{"compound": "single adatom of Ru on W(110) with one quarter of its top-layer sites taken by Ag", "method": "RPBE", "remark": "not checked against measurements; the added element's arrangement is assumed", "adatom migration barrier for hopping in the most favorable direction [eV]": 2.073, "adatom–substrate atom exchange barrier [eV]": 1.309}
{"compound": "adlayer of CN on the Al-terminated (110) surface of Al3Ta", "system": "supercell area of 1.4 nm²", "method": "RPBE//rev-vdW-DF2", "remark": "not checked against measurements; the surface itself rearranges; at best metastable in rev-vdW-DF2; may be far too high, as forms that rebuild the surface were set aside", "E_f/adsorbate (mean) at 9.3 per nm², gas references CH4, NH3 and H2 [eV]": 2.93}
{"compound": "monoclinic HfO2", "space_group": "P21/c", "system": "As on Hf's site, in its lowest form at each charge", "method": "HSE06", "remark": "not checked against measurements", "relaxation volume in charge state +1 with the Fermi level at the valence band maximum [Å³]": -4.1, "relaxation volume ΔV_rel of the +1 charge state, Fermi energy at the conduction band edge [Å³]": -4.1, "sensitivity of the defect formation energy to biaxial tensile strain in the (001) plane, charge state +1, electron chemical potential at the VBM [meV/%]": 250, "strain derivative of the defect formation energy under uniaxial tension along [100], charge state +1, Fermi level at the VBM [meV/%]": 75}
{"compound": "surface step [AlH(Me-amd)]_ads → [AlH]_ads + [Me-amd]_ads on the Ru(0001) facet", "system": "Me-amd: N,N'-dimethylacetamidinate", "method": "r2SCAN+rVV10//rev-vdW-DF2", "remark": "the same calculation in rev-vdW-DF2 missed its lab check", "forward activation barrier from the adsorbed reactant [eV]": 0.62}
{"compound": "the aqueous cleavage of the Si-O bond of Si(OPO(OH)2)(OSiH3)2-OSiH3 (a cluster model of SiO2) by acid hydrolysis with H3O⁺", "system": "3 further explicit waters, etchant at 1 mol/L, associative path", "method": "ωB97M-V/C-PCM//B3LYP-D4", "remark": "this method missed its lab check; probably too high, as the hydronium must stay beside the bond", "ΔG‡(25 °C, largest rise from reactants or any earlier minimum) [kJ/mol]": 68.3, "base-10 logarithm of the per-bond Eyring rate in s⁻¹ at 25 °C and an etchant concentration of 1 mol L⁻¹": 0.8}
{"compound": "isolated system of one neutral rubidium atom and one neutral rhodium atom", "system": "lowest electronic state identified", "method": "scalar-relativistic r2SCAN", "HOMO energy at 1.3 Å [eV]": -5.75, "HOMO energy at 1.4 Å [eV]": -5.48, "HOMO energy at 1.5 Å [eV]": -5.06, "HOMO energy at 1.6 Å [eV]": -4.42, "HOMO energy at 1.8 Å [eV]": -3.48, "HOMO energy at 2 Å [eV]": -2.85}
{"compound": "CH3 adsorbed on hydroxylated α-Al2O3(0001) with 15.3 × 10¹⁴ bridging OH per cm²", "system": "adsorbed without dissociation, 0.73/nm²", "method": "r2SCAN+rVV10", "surface distortion energy [eV]": 0.00, "deformation energy of the adsorbate [eV]": 0.00, "interaction energy of adsorbate and substrate frozen in their adsorbed geometries [eV]": -0.22, "dispersion component of the adsorption energy from the nonlocal correlation functional [eV]": -0.10, "change in vibrational zero-point energy (ZPE) due to adsorption [eV]": 0.05, "highest harmonic vibrational frequency of the adsorbate [cm⁻¹]": 3274}
{"compound": "substitutional Mo on Ni sites at the (110) twin boundary of MnP-type NiSi", "system": "on the most open Ni site of the GB, 1 solute/0.68 nm²", "method": "r2SCAN", "remark": "not checked against measurements", "energy of the segregated solute minus that of the solute on a substitutional site in bulk NiSi [eV]": -0.38}
{"compound": "gaseous AlMeEt", "system": "name: ethyl(methyl)aluminium", "method": "ωB97M-V//ωB97X-D3(BJ)", "adiabatic ionization energy (AIE) [eV]": 5.95}
{"compound": "a-In-Zn-O (cation ratio In:Zn = 1:2)", "system": "O atom (bonded to 1 In and 3 Zn; 3.47 Å from the defect) at interstitial H (charge -1; as a hydroxyl; nearest metals Zn at 2.3 Å, Zn at 2.4 Å, Zn at 2.5 Å, In at 2.8 Å and Zn at 3.0 Å)", "method": "r2SCAN", "remark": "not checked against measurements; a learned potential made the glass; metals trap two of the electrons, and in HSE06 such forms are almost never as stable as charge +1; without the cell's charged background, about 0.2 eV higher per unit of positive charge; with the core hole its sign may differ", "initial-state O 1s binding energy relative to the average for oxygen in the defect-free film [eV]": 0.44, "initial-state O 1s core-level binding energy shift relative to the same atom in the defect-free structure [eV]": -0.24}
{"compound": "GaInZnO4", "space_group": "R3m, No. 160", "system": "Sb atom occupying a Zn lattice site, ordered approximant, net defect charge +3 e, 1×10²⁶ defects/m³, e-ph scattering omitted", "method": "PBEsol (partly with r2SCAN force constants) + T-matrix and Boltzmann transport", "remark": "the same calculation in r2SCAN missed its lab check on dopants that give free carriers; the defect's scattering is probably a little low; the real, disordered material conducts heat much less well", "mean phonon-defect scattering rate τ⁻¹ at 0.5 THz from the force-constant perturbation VK alone [ns⁻¹]": 0.071, "mean phonon-defect scattering rate τ⁻¹ at 1 THz from the force-constant perturbation VK alone [ns⁻¹]": 1.2, "mean phonon-defect scattering rate τ⁻¹ at 1.5 THz from the force-constant perturbation VK alone [ns⁻¹]": 7.8, "mean phonon-defect scattering rate τ⁻¹ at 2 THz from the force-constant perturbation VK alone [ns⁻¹]": 59, "mean phonon-defect scattering rate τ⁻¹ at 3 THz from the force-constant perturbation VK alone [ns⁻¹]": 63, "mean phonon-defect scattering rate τ⁻¹ at 4 THz from the force-constant perturbation VK alone [ns⁻¹]": 91}
{"compound": "TaN", "space_group": "P-6m2, No. 187", "system": "WC-type phase, hydrostatically compressed to 4 GPa, then stretched along [0001], other stresses kept at their preload values, stress and strain measured from the preloaded state", "method": "r2SCAN", "volume change at 1% tensile strain [%]": 0.7, "volume change at 2.5% tensile strain [%]": 1.6, "volume change at 5% tensile strain [%]": 3.4, "volume change at 7.5% tensile strain [%]": 5.2, "volume change at 10% tensile strain [%]": 7.1, "volume change at 12.5% tensile strain [%]": 9.0}
{"compound": "monoclinic P21/c ZrO2 with 12.5% cation-site Sc doping and 3.12% of O sites vacant for charge compensation", "system": "zero pressure, one Zr28Sc4O62 SQS", "method": "PBEsol", "remark": "not checked against measurements", "smallest pseudocubic lattice constant [Å]": 5.144, "intermediate pseudocubic lattice parameter [Å]": 5.185, "max(apc, bpc, cpc) [Å]": 5.292}
{"compound": "attack of two HF molecules in water that cleaves the Si–O bond of Si(OH)2F-OSiH3 (a molecular model of SiO2)", "system": "extra explicit H2O: 3, etchant: 1 mol/L, preassociated, mechanism: associative", "method": "ωB97M-V/SMD//B3LYP-D4", "remark": "this method missed its lab check", "ΔG of the product complex vs. separated reactants (25 °C) [kJ/mol]": 4.0}
{"compound": "H2* dissociation to 2 H* on Ir(111) pre-covered with 23.3 B atoms/nm²", "system": "supercell area of 1.03 nm²", "method": "rev-vdW-DF2", "remark": "this method missed its lab check on clean surfaces' barriers; the search may have missed a lower arrangement of the layer", "forward activation barrier from the adsorbed reactant [eV]": 0.31, "reverse barrier referenced to the products adsorbed separately [eV]": 1.73, "transition-state energy relative to the gas-phase reactant [eV]": 0.22}
{"compound": "CuMg2", "space_group": "Fddd, No. 70", "system": "a shortest, b intermediate, c longest", "method": "r2SCAN + Boltzmann transport", "remark": "this method missed its lab check", "a-axis phonon-limited resistivity at 673 K [μΩ cm]": 12.9, "ρph along the b axis at 673 K [μΩ cm]": 15.9, "ρph along the c axis at 673 K [μΩ cm]": 17.6, "ρph,avg at 673 K (average over directions) [μΩ cm]": 15.2}